Computed values

elementary step CH2CHCHCH2O* + * → CH2CHCHCH2* + O* on Rh(211)
functional: harmonic transition-state theory on rev-vdW-DF2
remark: this method missed its lab check on barriers
log10 of the rate constant of the forward reaction in s⁻¹ at 200 °C: 5.6
log10 of the rate constant of the forward reaction in s⁻¹ at 300 °C: 7.0
log10 of the rate constant of the forward reaction in s⁻¹ at 400 °C: 8.0
log10(k_rev/s⁻¹) at 300 °C, per site at unit coverages: -1.1

surface step CH3C(O)2CHC(CH)O* + O* → CH3C(O)2CHC(C)O* + OH* on the (110) face of molybdenum
functional: harmonic transition-state theory on r2SCAN+rVV10//rev-vdW-DF2
remark: the same calculation in rev-vdW-DF2 missed its lab check on barriers
log10(kf/s⁻¹) at 200 °C, per site at unit coverages: -0.4
log10(kf/s⁻¹) at 300 °C, per site at unit coverages: 1.9
log10(kf/s⁻¹) at 400 °C, per site at unit coverages: 3.6
log10(k_rev/s⁻¹) at 300 °C, per site at unit coverages: 8.9

HCO(ads) → CH(ads) + O(ads) on Si-terminated Mo3Si(110)
functional: harmonic transition-state theory on RPBE//rev-vdW-DF2
log10 of the rate constant of the forward reaction in s⁻¹ at 200 °C: 8.6
log10 of the rate constant of the forward reaction in s⁻¹ at 300 °C: 9.4
log10 of the rate constant of the forward reaction in s⁻¹ at 400 °C: 9.9
log10(k_rev/s⁻¹) at 300 °C, per site at unit coverages: 2.3

reaction Al(EtCp)(CH3)* → Al(EtCp)* + CH3* on Al-terminated RuAl(100)
functional: harmonic transition-state theory on r2SCAN+rVV10//rev-vdW-DF2
remark: the same calculation in rev-vdW-DF2 missed its lab check on barriers
log10 of the rate constant of the forward reaction in s⁻¹ at 200 °C: -3.6
log10 of the rate constant of the forward reaction in s⁻¹ at 300 °C: -0.6
log10 of the rate constant of the forward reaction in s⁻¹ at 400 °C: 1.5
log10(k_rev/s⁻¹) at 300 °C, per site at unit coverages: 2.7